Task: estimate the DD-PBE0 on HSE06 geometries result for Ni_Ti in rutile (TiO2) (charge -2, spin 1, approx. D2h).
Answer: N↑ − N↓ summed over all Ni atoms 1.66 electrons, N↑ − N↓ summed over all O atoms 0.24 electrons and N↑ − N↓ summed over all Ti atoms 0.10 electrons

Task: estimate the r2SCAN on HSE06 geometries result for Ni_Y in cubic Y2O3 [Ia-3, cubic] (q = -2, S = 1/2, 6-fold coordinated Y site with a mean O–Y distance of 2.28 Å, approximate C1 symmetry).
Answer: N↑ − N↓ summed over all Ni atoms 1.01 electrons, N↑ − N↓ summed over all O atoms 0.03 electrons and N↑ − N↓ summed over all Y atoms -0.04 electrons